Calculated properties

| Crystal | Space group | Case | Method | Remark | Result |
|---|---|---|---|---|---|
| monoclinic zirconium dioxide | - | F<sub>O</sub>–Ti<sub>Zr</sub> pair, charge 0, spin 1/2, on the O site with 3 Zr at a mean 2.09 Å, about C1 symmetry, nucleus: Zr with 7 O at 2.07 to 2.26 Å, 3.41 Å from the atom with the most spin | DD-PBE0 on HSE06 geometries | not checked against measurements | ⁹¹Zr quadrupole coupling constant C<sub>Q</sub> -20.2 MHz |
| HZO (HfZrO<sub>4</sub>) | #7 | F<sub>O</sub>–Sc<sub>Hf</sub> pair, polar orthorhombic phase, Hf and Zr in alternate (001) planes, charge +1, spin 1/2, on the O site with 2 Hf and 1 Zr at a mean 2.11 Å, about C1 symmetry, nucleus: Zr with 7 O at 2.09 to 2.24 Å, 2.16 Å from the atom with the most spin | DFT-HSE06 | a lower, rearranged state exists | ⁹¹Zr quadrupole coupling constant C<sub>Q</sub> 14.6 MHz; EFG asymmetry (V<sub>xx</sub> − V<sub>yy</sub>)/V<sub>zz</sub> 0.24; spin density integrated over the atom's Voronoi cell -0.013 electrons; s-projected spin magnetization within the atom's PAW sphere -0.003 electrons; N<sub>p</sub>↑ − N<sub>p</sub>↓ in the atom's PAW sphere -0.001 electrons; d-projected spin magnetization within the atom's PAW sphere -0.010 electrons |